Within PBEsol, Mn$_4$SnSb$_3$ [P$\bar{6}$m2, hexagonal] is found to have a lattice constant a of 3.998 Å and a lattice constant c of 10.83 Å.
Within HISS, a (100) surface slab of Ta$_3$Mo (about 9 Å thick ({110} on the underlying cubic axes), with W for the outermost Mo) is found to have a density of states within about 0.2 eV of the Fermi level of 0.745 states/eV per atom.
Within HSE06, the Hf$_4$SiP (101) surface [P4/mcc, tetragonal] (10.1 Å film) is found to have a computed band gap of 0.0 eV.
Within MS-B86bl, the (001) surface of Ag3Te2 [P-421m] (20.5 Å film) is found to have a computed band gap of 0.0 eV.